DFT results

crystal; symmetry; theory; result
Eu2FeSbO7; Imma, #74; r2SCAN+U; "first-neighbor distance r(Sb–O) 1.97 Å; first-neighbor distance r(Fe–O) 2.02 Å; first-neighbor distance r(Eu–O) 2.22 Å"
ScZrAu6; Pmm2, #25; DFT-r2SCAN; "nearest-neighbour spacing d(Au–Au) 2.87 Å; first-neighbor distance r(Sc–Au) 2.88 Å; first-neighbor distance r(Zr–Au) 2.88 Å"